Relaxed structures from a DFT study of Ta(NtBu)(NEt2)3 adsorbed on Si(111), with one Cl on each top Si atom

They can include metastable forms and reference structures, such as a clean host or a free molecule. Learned potentials proposed many of the starting structures, and made any amorphous part.

A slab (C16Cl12H51N4Si72Ta), relaxed in r2SCAN+rVV10 with the first 36 atoms held:
156
Lattice="13.3149 0 0 -6.6574 11.531 0 0 0 35" pbc="T T F"
H 4.439 0 5
H 11.096 0 5
H 1.11 1.922 5
H 7.767 1.922 5
H -2.219 3.844 5
H 4.439 3.844 5
H 1.11 5.766 5
H 7.767 5.766 5
H -2.219 7.688 5
H 4.439 7.688 5
H -5.548 9.61 5
H 1.11 9.61 5
Si 4.438 0 6.495
Si 11.096 0 6.495
Si 1.11 1.922 6.495
Si 7.767 1.922 6.495
Si -2.219 3.844 6.495
Si 4.438 3.844 6.495
Si 1.11 5.766 6.495
Si 7.767 5.766 6.495
Si -2.219 7.687 6.495
Si 4.438 7.687 6.495
Si -5.548 9.609 6.495
Si 1.11 9.609 6.495
Si 0 0 7.28
Si 6.657 0 7.28
Si 3.329 1.922 7.28
Si 9.986 1.922 7.28
Si 0 3.844 7.28
Si 6.657 3.844 7.28
Si -3.329 5.766 7.28
Si 3.329 5.766 7.28
Si 0 7.687 7.28
Si 6.657 7.687 7.28
Si -3.329 9.609 7.28
Si 3.329 9.609 7.28
Si 6.66 0.002 9.627
Si 3.329 1.922 9.629
Si 9.986 1.921 9.63
Si 0.001 3.842 9.627
Si 6.658 3.844 9.63
Si 3.33 5.766 9.629
Si 9.985 5.764 9.628
Si 0.002 7.687 9.629
Si 6.655 7.688 9.627
Si -3.327 9.608 9.627
Si 3.328 9.608 9.631
Si 6.657 11.53 9.63
Si 8.877 -0.001 10.42
Si -1.111 1.921 10.416
Si 5.549 1.922 10.417
Si 2.22 3.845 10.414
Si 8.877 3.843 10.417
Si -1.109 5.764 10.408
Si 5.549 5.767 10.417
Si 2.219 7.686 10.421
Si 8.874 7.687 10.411
Si -1.107 9.612 10.41
Si 5.547 9.608 10.42
Si -4.437 11.528 10.411
Si -1.11 1.923 12.771
Si 5.55 1.921 12.773
Si 2.221 3.846 12.768
Si 8.877 3.842 12.773
Si -1.108 5.764 12.76
Si 5.551 5.767 12.773
Si 2.218 7.683 12.779
Si 8.873 7.687 12.764
Si -1.106 9.615 12.763
Si 5.547 9.607 12.778
Si -4.436 11.527 12.764
Si 2.219 11.529 12.778
Si 4.439 0.001 13.543
Si 11.097 0.001 13.544
Si 1.115 1.919 13.524
Si 7.768 1.922 13.548
Si -2.217 3.848 13.541
Si 4.441 3.845 13.537
Si 1.104 5.761 13.549
Si 7.771 5.766 13.545
Si -2.217 7.691 13.511
Si -5.547 9.609 13.542
Si 1.109 9.606 13.547
Si 4.437 7.685 13.551
Cl 4.438 0.004 15.606
Cl 1.123 1.907 15.584
Cl 7.78 1.929 15.612
Cl 4.442 3.85 15.597
Cl -2.21 3.858 15.604
Cl 1.069 5.743 15.611
Cl 7.785 5.771 15.61
Cl -2.216 7.702 15.571
Cl 4.428 7.67 15.614
Cl -5.543 9.605 15.606
Cl 1.098 9.597 15.612
Cl 4.444 11.53 15.609
H 12.068 2.013 17.539
H 2.694 2.933 17.847
H 2.898 5.464 17.802
H -3.029 5.738 17.878
H -0.817 7.29 17.913
H 9.913 1.782 18.069
H 6.66 11.473 18.088
H 0.336 2.359 18.204
H -3.145 7.469 18.211
H 9.641 3.492 18.405
C -0.647 1.963 18.458
H 4.46 5.327 18.631
C -3.294 6.476 18.637
H 4.231 2.788 18.717
C 3.152 2.92 18.838
C 3.38 5.415 18.78
H 0.653 6.995 18.823
C 12.806 0.502 18.875
C 9.704 2.502 18.863
H 8.957 6.375 18.866
C -0.404 7.243 18.93
H 11.838 0.024 19.036
H -0.007 9.362 19.021
H 8.729 2.254 19.286
H 3.178 6.349 19.311
H 2.756 2.064 19.389
N -1.202 2.842 19.481
C 2.838 4.224 19.582
C -0.552 8.607 19.593
H -1.595 8.926 19.644
N 1.416 4.355 19.724
N -1.023 6.156 19.678
H 0.073 0.413 19.796
C 10.78 2.472 19.945
C -2.462 6.281 19.899
Ta -0.276 4.424 20.286
H 10.802 1.473 20.404
H -2.806 5.369 20.41
H -2.672 7.099 20.604
H -0.152 8.589 20.609
H 10.497 3.151 20.757
H 4.588 4.138 20.879
C 3.5 4.201 20.966
H 1.068 2.153 21.511
H 3.149 3.341 21.54
H 3.244 5.108 21.517
H -0.451 1.595 22.216
N -0.405 4.341 22.296
C 0.514 2.048 22.448
H -1.63 6.027 22.436
H 0.718 6.827 22.731
H 1.076 1.369 23.092
C 0.328 3.394 23.128
C -0.928 5.469 23.061
H 1.313 3.793 23.412
C 0.143 6.429 23.57
H -1.509 5.083 23.913
H -0.229 3.249 24.066
H -0.312 7.266 24.106
H 0.835 5.933 24.252

A slab (C16Cl12H51N4Si72Ta), relaxed in r2SCAN+rVV10 with the first 36 atoms held:
156
Lattice="13.3149 0 0 -6.6574 11.531 0 0 0 35" pbc="T T F"
H 4.439 0 5
H 11.096 0 5
H 1.11 1.922 5
H 7.767 1.922 5
H -2.219 3.844 5
H 4.439 3.844 5
H 1.11 5.766 5
H 7.767 5.766 5
H -2.219 7.688 5
H 4.439 7.688 5
H -5.548 9.61 5
H 1.11 9.61 5
Si 4.438 0 6.495
Si 11.096 0 6.495
Si 1.11 1.922 6.495
Si 7.767 1.922 6.495
Si -2.219 3.844 6.495
Si 4.438 3.844 6.495
Si 1.11 5.766 6.495
Si 7.767 5.766 6.495
Si -2.219 7.687 6.495
Si 4.438 7.687 6.495
Si -5.548 9.609 6.495
Si 1.11 9.609 6.495
Si 0 0 7.28
Si 6.657 0 7.28
Si 3.329 1.922 7.28
Si 9.986 1.922 7.28
Si 0 3.844 7.28
Si 6.657 3.844 7.28
Si -3.329 5.766 7.28
Si 3.329 5.766 7.28
Si 0 7.687 7.28
Si 6.657 7.687 7.28
Si -3.329 9.609 7.28
Si 3.329 9.609 7.28
Si 6.657 0 9.626
Si 13.312 0 9.625
Si 3.328 1.923 9.628
Si 9.985 1.922 9.627
Si 0.002 3.846 9.628
Si 6.658 3.845 9.627
Si -3.329 5.764 9.63
Si 3.329 5.765 9.63
Si 0.001 7.686 9.627
Si 6.659 7.684 9.628
Si -3.33 9.608 9.628
Si 3.329 9.607 9.628
Si 2.215 0 10.408
Si 8.876 -0.001 10.409
Si -1.109 1.925 10.408
Si 5.549 1.924 10.409
Si 2.22 3.844 10.419
Si 8.875 3.842 10.417
Si -1.109 5.767 10.415
Si 5.548 5.764 10.418
Si -4.438 7.686 10.419
Si 2.219 7.687 10.417
Si -1.109 9.608 10.409
Si 5.549 9.606 10.41
Si 2.211 0 12.76
Si 8.876 -0.001 12.761
Si -1.108 1.926 12.759
Si 5.551 1.925 12.761
Si 2.22 3.844 12.777
Si 8.873 3.84 12.773
Si -1.109 5.768 12.771
Si 5.549 5.764 12.775
Si 2.217 7.688 12.774
Si 8.877 7.684 12.776
Si -1.109 9.608 12.761
Si 5.55 9.606 12.763
Si 4.433 0.002 13.506
Si 11.1 0.002 13.516
Si 1.107 1.922 13.541
Si 7.767 1.914 13.543
Si -2.22 3.846 13.533
Si 4.44 3.84 13.545
Si 1.109 5.766 13.546
Si 7.768 5.762 13.549
Si -2.217 7.69 13.543
Si 4.438 7.687 13.539
Si -5.548 9.608 13.54
Si 1.108 9.613 13.538
Cl 4.415 0.006 15.566
Cl 11.111 0.002 15.575
Cl 1.096 1.92 15.604
Cl 7.76 1.874 15.604
Cl -2.219 3.849 15.593
Cl 4.449 3.826 15.609
Cl 7.777 5.746 15.611
Cl 1.111 5.779 15.609
Cl -2.209 7.704 15.607
Cl 4.449 7.687 15.603
Cl -5.548 9.61 15.604
Cl 1.101 9.627 15.6
H 3.209 9.509 17.512
H 11.011 1.865 17.819
H 8.916 3.299 17.768
H -0.935 9.799 17.846
H 5.492 0.961 17.869
H 2.327 7.523 18.032
H 5.624 9.538 18.074
H -2.494 10.56 18.178
H 3.708 11.044 18.193
H 0.709 8.145 18.359
C 3.551 9.994 18.436
H 9.791 4.584 18.618
C -1.706 9.939 18.606
H -1.424 3.128 18.698
H 6.482 2.088 18.779
C 11.242 2.254 18.812
C 9.184 3.684 18.753
C 1.594 7.701 18.821
H -2.146 8.966 18.838
C 5.737 1.298 18.886
C 4.878 9.371 18.855
H 4.105 2.706 18.969
H 4.802 8.291 19.006
H 1.316 6.731 19.24
H 8.266 3.961 19.277
H 11.79 1.486 19.364
C 4.481 1.857 19.545
N 2.505 9.954 19.452
N 6.365 0.219 19.637
H 3.68 1.117 19.597
C 9.949 2.62 19.552
N 9.133 1.447 19.684
H 5.244 9.819 19.782
C 2.153 8.613 19.91
C -1.123 10.57 19.864
Ta 8.239 0.01 20.247
H 3.025 8.129 20.374
H -0.508 9.819 20.383
H 4.697 2.197 20.56
H -1.938 10.803 20.565
H 1.417 8.707 20.718
C 10.289 3.176 20.941
H 10.88 4.093 20.863
H 10.876 0.036 21.491
H 10.861 2.443 21.513
H 9.37 3.396 21.489
H 3.927 9.969 22.185
N 1.577 11.4 22.259
C 4.021 11.03 22.424
H -0.501 11.224 22.397
H 6.675 2.128 22.592
C 6.994 0.033 23.012
C 9.419 0.017 23.097
H 4.885 11.167 23.077
H 9.573 1.067 23.387
C 6.72 1.466 23.461
H 0.364 10.903 23.892
H 5.768 1.529 23.993
H 2.599 10.99 24.032
H 7.5 1.835 24.128

A slab (C16Cl12H51N4Si72Ta), relaxed in r2SCAN+rVV10 with the first 36 atoms held:
156
Lattice="13.3149 0 0 -6.6574 11.531 0 0 0 35" pbc="T T F"
H 4.439 0 5
H 11.096 0 5
H 1.11 1.922 5
H 7.767 1.922 5
H -2.219 3.844 5
H 4.439 3.844 5
H 1.11 5.766 5
H 7.767 5.766 5
H -2.219 7.688 5
H 4.439 7.688 5
H -5.548 9.61 5
H 1.11 9.61 5
Si 4.438 0 6.495
Si 11.096 0 6.495
Si 1.11 1.922 6.495
Si 7.767 1.922 6.495
Si -2.219 3.844 6.495
Si 4.438 3.844 6.495
Si 1.11 5.766 6.495
Si 7.767 5.766 6.495
Si -2.219 7.687 6.495
Si 4.438 7.687 6.495
Si -5.548 9.609 6.495
Si 1.11 9.609 6.495
Si 0 0 7.28
Si 6.657 0 7.28
Si 3.329 1.922 7.28
Si 9.986 1.922 7.28
Si 0 3.844 7.28
Si 6.657 3.844 7.28
Si -3.329 5.766 7.28
Si 3.329 5.766 7.28
Si 0 7.687 7.28
Si 6.657 7.687 7.28
Si -3.329 9.609 7.28
Si 3.329 9.609 7.28
Si 0 0 9.627
Si 6.657 0 9.63
Si 3.329 1.922 9.629
Si 9.984 1.922 9.628
Si 0 3.844 9.627
Si 6.657 3.843 9.627
Si -3.33 5.767 9.63
Si 3.328 5.766 9.629
Si -0.001 7.688 9.628
Si 6.657 7.687 9.629
Si -3.328 9.607 9.628
Si 3.328 9.609 9.629
Si 8.876 0 10.417
Si 5.549 1.923 10.415
Si 12.204 1.922 10.409
Si 2.219 3.844 10.414
Si 8.875 3.844 10.416
Si -1.11 5.766 10.414
Si 5.548 5.763 10.413
Si 2.217 7.687 10.415
Si 8.874 7.689 10.419
Si -1.109 9.609 10.418
Si 5.548 9.61 10.414
Si -4.437 11.529 10.409
Si 8.876 -0.001 12.774
Si 5.549 1.923 12.771
Si 12.202 1.922 12.761
Si 2.218 3.842 12.769
Si 8.873 3.844 12.771
Si -1.111 5.766 12.769
Si 5.548 5.762 12.768
Si 2.216 7.686 12.771
Si 8.872 7.69 12.776
Si -1.11 9.609 12.775
Si 5.548 9.61 12.769
Si -4.438 11.527 12.762
Si 4.438 0.004 13.537
Si 11.097 0.002 13.538
Si 1.107 1.916 13.523
Si 7.768 1.921 13.546
Si 4.436 3.843 13.543
Si 11.093 3.844 13.533
Si 1.107 5.763 13.542
Si 7.765 5.767 13.545
Si -2.222 7.686 13.54
Si 4.438 7.685 13.526
Si -5.55 9.615 13.549
Si 1.11 9.608 13.547
Cl 4.443 0.018 15.6
Cl 11.108 0.015 15.601
Cl 1.105 1.89 15.582
Cl 7.776 1.917 15.609
Cl 4.429 3.84 15.608
Cl 11.092 3.847 15.595
Cl 1.105 5.755 15.608
Cl 7.763 5.774 15.608
Cl -2.232 7.685 15.601
Cl 4.442 7.675 15.587
Cl 1.117 9.607 15.612
Cl -5.56 9.652 15.611
H -3.214 9.801 17.625
H 4.464 9.625 17.701
H 8.456 7.894 17.77
H -1.154 2.061 17.911
H -0.019 3.41 17.861
H 2.516 0.896 18.241
H 1.956 2.562 18.223
H 6.012 8.952 18.173
H 2.735 10.841 18.349
H 4.241 7.264 18.441
H 10.305 0.817 18.453
C -0.728 2.878 18.497
H -1.999 8.842 18.491
C 5.043 9.268 18.563
C -2.834 9.538 18.613
H -3.684 6.908 18.655
H -1.526 3.577 18.758
C 8.837 7.652 18.764
C 2.151 1.704 18.879
C 9.792 0.054 19.041
H -2.461 10.447 19.092
C 4.328 8.067 19.177
H 8.024 7.212 19.346
H 4.121 2.453 19.39
H 8.944 0.522 19.546
N 0.91 1.269 19.513
H 3.317 8.315 19.506
C -3.954 8.917 19.456
N 5.288 10.362 19.497
N -5.019 9.871 19.583
C -0.063 2.331 19.754
C 3.225 2.078 19.893
H 4.882 7.683 20.035
C 4.079 10.958 20.062
Ta -6.258 11.005 20.18
H 0.407 3.152 20.317
H -0.846 1.939 20.421
H 3.501 1.202 20.484
H 2.873 2.853 20.578
H 3.527 10.213 20.654
H 11.04 0.193 20.787
H -2.571 7.863 20.77
C -3.41 8.559 20.845
H -3.072 9.463 21.357
H -4.192 8.096 21.451
H 6.738 8.435 21.513
H 0.624 1.622 22.24
H 5.228 9.001 22.235
N -6.279 11.081 22.197
C 6.266 8.741 22.451
H 2.865 0.603 22.75
C 0.716 0.772 22.921
H 6.278 7.883 23.126
C 7.001 9.916 23.072
H -5.297 9.597 23.346
C 2.117 0.78 23.525
H -0.023 0.93 23.723
H 2.326 1.746 23.99
H 6.502 10.196 24.012
H 2.232 0.012 24.29

A slab (C16Cl12H51N4Si72Ta), relaxed in r2SCAN+rVV10 with the first 36 atoms held:
156
Lattice="13.3149 0 0 -6.6574 11.531 0 0 0 35" pbc="T T F"
H 4.439 0 5
H 11.096 0 5
H 1.11 1.922 5
H 7.767 1.922 5
H -2.219 3.844 5
H 4.439 3.844 5
H 1.11 5.766 5
H 7.767 5.766 5
H -2.219 7.688 5
H 4.439 7.688 5
H -5.548 9.61 5
H 1.11 9.61 5
Si 4.438 0 6.495
Si 11.096 0 6.495
Si 1.11 1.922 6.495
Si 7.767 1.922 6.495
Si -2.219 3.844 6.495
Si 4.438 3.844 6.495
Si 1.11 5.766 6.495
Si 7.767 5.766 6.495
Si -2.219 7.687 6.495
Si 4.438 7.687 6.495
Si -5.548 9.609 6.495
Si 1.11 9.609 6.495
Si 0 0 7.28
Si 6.657 0 7.28
Si 3.329 1.922 7.28
Si 9.986 1.922 7.28
Si 0 3.844 7.28
Si 6.657 3.844 7.28
Si -3.329 5.766 7.28
Si 3.329 5.766 7.28
Si 0 7.687 7.28
Si 6.657 7.687 7.28
Si -3.329 9.609 7.28
Si 3.329 9.609 7.28
Si 6.658 -0.001 9.628
Si 13.312 -0.001 9.627
Si 3.329 1.921 9.627
Si 9.987 1.922 9.63
Si 0 3.844 9.629
Si 6.659 3.845 9.628
Si 3.329 5.765 9.63
Si 9.986 5.764 9.628
Si 0.001 7.686 9.628
Si 6.658 7.687 9.63
Si -3.329 9.607 9.628
Si 3.33 9.609 9.628
Si 2.216 -0.001 10.407
Si 8.877 -0.001 10.415
Si -1.108 1.922 10.418
Si 5.55 1.924 10.408
Si 2.22 3.842 10.415
Si 8.877 3.843 10.418
Si -1.111 5.765 10.415
Si 5.548 5.766 10.418
Si -4.438 7.685 10.415
Si 2.22 7.689 10.415
Si -1.109 9.607 10.412
Si 5.548 9.608 10.418
Si 2.214 -0.001 12.758
Si 8.877 -0.001 12.77
Si -1.107 1.922 12.774
Si 5.55 1.924 12.76
Si 2.219 3.84 12.77
Si 8.878 3.843 12.776
Si -1.112 5.765 12.77
Si 5.547 5.764 12.774
Si 2.22 7.689 12.77
Si 8.877 7.683 12.771
Si -1.109 9.607 12.766
Si 5.549 9.608 12.775
Si 4.434 0.003 13.513
Si 11.096 0.001 13.539
Si 1.113 1.918 13.547
Si 7.767 1.921 13.539
Si -2.217 3.842 13.547
Si 4.439 3.84 13.54
Si 1.109 5.766 13.527
Si 7.766 5.763 13.546
Si -2.219 7.688 13.544
Si 4.438 7.686 13.547
Si -5.543 9.606 13.537
Si 1.108 9.61 13.542
Cl 4.416 0.019 15.573
Cl 11.099 0.009 15.601
Cl 1.14 1.902 15.609
Cl 7.758 1.915 15.602
Cl -2.206 3.837 15.61
Cl 4.444 3.828 15.603
Cl 1.108 5.771 15.589
Cl 7.761 5.76 15.61
Cl -2.215 7.697 15.608
Cl 4.436 7.684 15.611
Cl -5.526 9.598 15.599
Cl 1.101 9.615 15.607
H 2.572 4.569 17.737
H 6.696 11.169 17.704
H -0.788 2.019 17.817
H 5.506 1.654 17.87
H -2.477 10.612 18.042
H 6.213 0.046 18.051
H 1.249 3.516 18.2
H 4.504 5.453 18.356
H 0.522 5.842 18.402
H 5.206 10.621 18.496
C 6.044 0.998 18.557
H 5.37 3.937 18.619
C 1.964 4.242 18.591
H 11.051 1.516 18.658
C 6.226 10.975 18.669
H 7.022 1.438 18.765
C 12.093 1.818 18.799
H -4.023 10.486 18.861
C -2.954 10.62 19.03
C 4.928 4.8 19.121
C 1.205 5.441 19.154
H 6.786 10.184 19.175
H -1.203 2.743 19.38
H -2.639 8.509 19.35
C 12.89 0.721 19.518
H 1.873 6.252 19.453
N 2.796 3.547 19.568
H 5.725 5.355 19.622
N 3.875 0.385 19.673
N 0.931 1.155 19.695
C -2.408 9.454 19.847
C 5.258 0.82 19.851
H 0.614 5.148 20.025
H -1.323 9.506 19.961
C 3.874 4.357 20.131
Ta 2.522 1.7 20.288
H 5.246 1.782 20.387
H 5.795 0.13 20.517
H 3.461 5.241 20.638
H 11.232 0.063 20.77
H -2.855 9.438 20.844
C 12.255 0.433 20.884
H 4.359 3.777 20.927
H 6.185 11.213 21.417
H 12.23 1.34 21.49
H 0.401 3.228 21.586
N 2.591 1.727 22.304
H 1.597 4.291 22.336
H 4.335 0.581 22.39
C 0.876 3.496 22.535
H -4.261 10.538 22.647
C 3.486 0.832 23.032
C 1.556 2.291 23.161
H 0.101 3.885 23.198
H 0.793 1.539 23.411
C -3.831 11.068 23.5
H 3.898 1.367 23.902
H -3.1 10.415 23.982
H 2.017 2.593 24.114
H -4.63 11.26 24.217

The free adsorbate (C16H39N4Ta), relaxed in r2SCAN+rVV10:
60
C16H39N4Ta
Ta -0.05 -0.1 0.112
C 1.099 3.011 -2.1
C 1.743 2.379 -0.859
C 3.157 1.9 -1.211
C 1.814 3.416 0.268
N 0.949 1.266 -0.429
H 1.016 2.27 -2.898
H 1.694 3.852 -2.463
H 0.097 3.372 -1.864
H 3.777 2.734 -1.549
H 3.116 1.153 -2.006
H 3.635 1.446 -0.341
H 2.272 2.978 1.157
H 0.809 3.751 0.532
H 2.404 4.285 -0.035
C -3.807 1.903 -0.204
C -2.51 1.513 -0.903
N -1.935 0.26 -0.43
C -2.801 -0.907 -0.558
C -3.214 -1.226 -1.991
H -3.669 1.932 0.879
H -4.618 1.207 -0.423
H -4.128 2.892 -0.536
H -1.762 2.29 -0.738
H -2.683 1.476 -1.988
H -3.695 -0.798 0.073
H -2.267 -1.777 -0.154
H -3.842 -0.44 -2.411
H -3.782 -2.158 -2.026
H -2.33 -1.332 -2.622
C -0.428 -3.984 -1.117
C 0.315 -3.03 -0.186
N 0.648 -1.741 -0.787
C 1.648 -1.797 -1.847
C 3.063 -2.055 -1.339
H -0.712 -4.892 -0.582
H 0.19 -4.282 -1.964
H -1.332 -3.515 -1.51
H 1.218 -3.524 0.2
H -0.305 -2.845 0.701
H 1.375 -2.563 -2.585
H 1.624 -0.841 -2.373
H 3.145 -3.018 -0.834
H 3.774 -2.055 -2.168
H 3.353 -1.273 -0.635
C 2.488 0.023 2.5
C 1.077 0.206 3.033
N 0.068 -0.29 2.105
C -1.119 -0.814 2.77
C -1.946 0.248 3.487
H 3.223 0.413 3.208
H 2.607 0.552 1.553
H 2.696 -1.035 2.325
H 0.911 1.266 3.273
H 0.977 -0.344 3.979
H -1.759 -1.309 2.028
H -0.822 -1.598 3.484
H -2.835 -0.192 3.944
H -1.366 0.73 4.276
H -2.26 1.015 2.777
